rev-vdW-DF2 predicts that Ru in place of one Ti atom 4.7 Å below the Si-terminated C54-TiSi2(111) surface (axes a < b < c) (remark: this method missed its lab check on pure metals; the clean surface is partly reconstructed) has a substitution energy E_sub (Ru on the Ti site, elemental solid reference states) of 0.73 eV.

rev-vdW-DF2 gives a single Mo-for-Ni substitution 0.7 Å under the terminating Si plane of NiSi2(111) (remark: this method missed its lab check on pure metals) an incorporation energy of Mo in place of Ni with respect to crystalline Mo and ferromagnetic crystalline Ni of 1.57 eV and a segregation energy ΔE_seg referenced to a like site 3.8 Å beneath the surface (negative values favour this site) of -0.33 eV.

r2SCAN gives substitutional Cu on the Zr site in amorphous Zr61Ni39 (site-averaged) (remark: not checked against measurements; a learned potential made the glass; only 2 sites gave a value) a formation energy of the substitutional atom, bulk Cu and Zr references of 0.70 eV.

rev-vdW-DF2 predicts that Si in place of one Ru atom 0.2 Å below the Ru/Si-terminated CsCl-type RuSi(110) surface (remark: this method missed its lab check on pure metals) has a substitution energy E_sub (Si on the Ru site, elemental solid reference states) of 1.65 eV and a segregation energy ΔE_seg referenced to a like site 4.2 Å beneath the surface (negative values favour this site) of -1.73 eV.

r2SCAN+rVV10 on rescaled rev-vdW-DF2 geometries gives the Mo(111) slab with a single P-for-Mo substitution at 5.2 Å depth (remark: the same calculation in rev-vdW-DF2 missed its lab check on pure metals) a substitution energy of P for Mo (P referenced to gas-phase PH3 minus 3/2 H2, Mo to solid Mo) of 0.25 eV.

rev-vdW-DF2 gives the Rh(110) slab with a single Ge-for-Rh substitution at 1.2 Å depth (remark: this method missed its lab check on pure metals) a substitution energy E_sub (Ge on the Rh site, elemental solid reference states) of -1.17 eV and a segregation energy ΔE_seg referenced to a like site 5.2 Å beneath the surface (negative values favour this site) of -0.44 eV.

rev-vdW-DF2 gives N in place of one Si atom in the top plane of the Mo/Si-terminated tetragonal MoSi2(110) surface (N relaxes off the site) (remark: this method missed its lab check on pure metals) a substitution energy of N for Si (N referenced to gas-phase NH3 minus 3/2 H2, Si to solid Si) of 1.50 eV and a segregation energy ΔE_seg referenced to a like site 4.5 Å beneath the surface (negative values favour this site) of -2.32 eV.

RPBE on rescaled rev-vdW-DF2 geometries gives N substituting for one Ru atom in the first layer of the Ru(10-10) surface (N displaced from the lattice site after relaxation) (remark: the same calculation in rev-vdW-DF2 missed its lab check on pure metals; metastable, as the impurity lies lower away from the site) a substitution energy of N for Ru (N referenced to gas-phase NH3 minus 3/2 H2, Ru to solid Ru) of 1.72 eV and a segregation energy ΔE_seg referenced to a like site 4.6 Å beneath the surface (negative values favour this site) of -2.59 eV.